Calculated properties

Crystal & Symmetry & Method & Formation energy [eV per atom] \\
\hline
Cs2CuBr4 & Pnma & r2SCAN+U+rVV10 & -1.39 \\
monoclinic CrCo$_5$ intermetallic & C2/m & r2SCAN & 0.15 \\